Computed values

GGA-PBE predicts that Mo2N (R-3m) (-2.25% biaxial strain in the (0001) plane, other dimensions held) has an avg. NN distance r_NN of 2.125 angstrom, a shortest N nearest-neighbour distance of 2.125 angstrom and a longest center-to-vertex distance in the N coordination polyhedron of 2.125 angstrom.
LDA predicts that ordered GeZr0.5Hf0.5O3 (P4/mmm) (on the lattice of Ge2ZrTiO6) has an avg. NN distance r_NN of 2.131 angstrom and a mean distance between the hafnium site and the 6 closest atoms of 1.971 angstrom.
GGA-PBEsol gives Ag2CuSn (Pmn21) (+2.25% shear strain between [001] and [100]) an avg. NN distance r_NN of 2.799 angstrom, a shortest Sn nearest-neighbour distance of 2.800 angstrom and a longest center-to-vertex distance in the Sn coordination polyhedron of 2.970 angstrom.
GGA-PBE gives La2LuO6Y (Pm) (+3% uniaxial strain along [100], other dimensions held) an avg. NN distance r_NN of 2.273 angstrom, a shortest Lu nearest-neighbour distance of 2.178 angstrom and a longest center-to-vertex distance in the Lu coordination polyhedron of 2.396 angstrom.